Computed values

compound	symmetry	case	method	result
orthorhombic Mg₂CdAu₃Zn₂	Immm	-	PBEsol	elastic Debye temperature 215.4 K
tetragonal PdCuAsSe	P4/nmm	-	MACE-MPA-0 (machine-learned potential)	formation energy -0.07 eV/atom
cubic ordered Ba₀.₂₅Ca₀.₇₅O	Pm-3m	-	r2SCAN	volume 16.1 Å³/atom
tetragonal InVO₄	I4₁/a	-	HSE06	theoretical band gap 3.15 eV
trigonal In₂Al₄P₃Sb₃	P3m1	-3% biaxial strain in (11-20), no Poisson relaxation	r2SCAN	lowest optical phonon at the zone centre (negative if imaginary) 21.85 cm⁻¹
orthorhombic Rb₂TlPO₄	Imm2	-	GW (G₀W₀@r2SCAN)	theoretical smallest direct gap 5.918 eV
Ag3SO4F	P-43m	at 4 GPa	HISS	lowest optical phonon at the zone centre (negative if imaginary) 35.56 cm⁻¹
triclinic ZnInGaSe₂STe	P1	-	WC	hole mass (harmonic mean over directions) 0.255 m_e; energy of mixing from ZnInGaSe3Te and ZnInGaS3Te in the P1 structure 1.283 meV/atom